| crystal | space group | system | theory | remark | result |
|---|---|---|---|---|---|
| V2Cr2GaSnC2 | #164 | periodic 2/2 multilayer | GGA-PBEsol | - | energy of formation -0.29 eV per atom |
| Po2Bi2S | - | sheet | MS0 | - | ionization potential 4.90 eV |
| HfScRu | Pmma | 2 + 2 superlattice | r2SCAN meta-GGA | - | calculated band gap 0.00 eV |
| ZrSnSi2O8 | #82 | periodic 1/1 multilayer | r2SCAN meta-GGA | - | energy of formation -2.85 eV per atom |
| Ir3Ge2 | #164 | - | r²SCAN-L | - | calculated band gap 0.00 eV |
| MnNiN | #18 | periodic 2/2 multilayer | r2SCAN meta-GGA | - | density of states within about 0.4 eV of the Fermi level 0.516 states/eV per atom; spin polarisation near the Fermi level 0.06 %; largest spin moment on one atom 2.455 μB |
| TiIrRh | #13 | periodic 2/2 multilayer | r2SCAN meta-GGA | - | density of states within about 0.4 eV of the Fermi level 0.645 states/eV per atom |
| PbZnSeTe | - | 2D slab, 2L, θ = 180°, Se-over-hollow registry | DFT-LDA | doubtful | ionization potential 5.64 eV |